At the TASK on r2SCAN geometries level, Si3Ge:Pb (P-4m2, [Pb] = 7.5×10²⁰ cm⁻³, 6.25% of Ge sites) (neutral dopants arranged periodically in an ordered alloy, fixed undoped r2SCAN cell, without spin-orbit interaction) (remark: not checked against measurements) shows an energy of the conduction valley at 0.33 of the way from Γ to Z relative to the band edge in the undoped host of 0.254 eV and a change on doping in the energy of the conduction valley at 0.33 of the way from Γ to Z relative to the band edge of 0.051 eV.